compound & system & method & remark & A$_{iso}$(¹⁷⁷Hf) [MHz] & ¹⁷⁷Hf dipolar HFC A$_{dip}$ (A∥ = A$_{iso}$ + 2A_dip) [MHz] \\
\hline
m-hafnium oxide & complex formed by Lu substituting for Hf and Sn substituting for Hf, charge 0, spin 1/2, about C1 symmetry, nucleus: Hf with 7 O at 2.03 to 2.21 Å, 2.21 Å from the atom with the most spin & HSE06 hybrid DFT & the isotropic part lacks core polarization & -9.87 & -0.48 \\